Calculated properties

| Crystal | Space group | Functional | Remark | Formation energy from the elements [eV/atom] |
|---|---|---|---|---|
| ZnSr3O4 | I-42m | DFT (PBEsol) | - | -2.34 |
| MoNa2O2S2 | C2/c | HSE06 hybrid DFT | doubtful: it relaxed to a cell whose proportions differ from the given one's by over 8% | -1.45 |